DFT results

M06 run on CsLiCdO2 [C2/m] finished: calculated electronic band gap = 3.5 eV